crystal & symmetry & theory & unit cell dimension a [Å] & unit cell dimension b [Å] & cell parameter along the c axis [Å] \\
\hline
Pr$_{2}$Co$_{3}$Ga$_{9}$ & Cmcm, No. 63 & DFT (PBE) & 12.91 & 7.508 & 9.641 \\